Calculated properties

Formula  Space group  System  Method  Surface energy γ relative to the bulk crystal and gas-phase H2 [J m-2]
3C-SiC  -  (110) surface, 7.7 Å thick hydrogen-passivated film  DFT-PBE  -0.110
monoclinic Sn2SiGe3  Cm  (010) surface, 8.4 Å thick hydrogen-passivated film  DFT-PBEsol  0.360
rhombohedral Sn2GeSi  R3m  (11-20) surface, 8.6 Å thick hydrogen-passivated film  DFT-PBEsol  0.372
hexagonal SnGe  P-6m2  (0001) surface, 14.4 Å thick hydrogen-passivated film  PET-OMAD-S (machine-learned potential)  0.436